DFT results

BaCu2TiTe4 (P3_121, trigonal) | r2SCAN meta-GGA | volume 31.1 Å³ per atom
BaAu2O4 (I4_1/a, tetragonal) | r2SCAN meta-GGA | mean screening shift of O 1s 0.72 eV